Calculated properties

SiGe2C [No. 115], +1% strain applied along the [100] axis | PET-MAD-S 1.6 (machine-learned potential) | volume: 16.4 Å³ per atom
Pt6Zr5Hf5 [No. 38] | r2SCAN meta-GGA | volume: 19.5 Å³ per atom
FeTbGe [No. 187] | DFT (PBE) | volume: 19.2 Å³ per atom
SnAu3 [No. 225] | DFT (PBEsol) | volume: 18.9 Å³ per atom
WTiHfN3 [No. 156] | DFT-LDA | volume: 10.0 Å³ per atom
phosphorus pentachloride [No. 14] | PBE+D3(BJ) (remark: doubtful) | volume: 29.0 Å³ per atom
Ga4C [Pm-3m] | PBEsol+D3(BJ) | volume: 15.6 Å³ per atom
SiSn [No. 156] | DFT (PBE) | volume: 27.9 Å³ per atom
vacancy-ordered double perovskite cesium tellurium iodide, +1% strain applied along the [111] axis | MACE-MPA-0+D3(BJ) (machine-learned potential) | volume: 45.6 Å³ per atom
Nb4AsP3 [No. 8], biaxial ε∥ = +2%, (001) plane | DFT-LDA | volume: 16.0 Å³ per atom
Sn2NiAu [No. 164] | vdW-DF | volume: 21.7 Å³ per atom
SiGe [No. 25], biaxial ε∥ = -1.5%, (001) plane | r2SCAN meta-GGA | volume: 21.1 Å³ per atom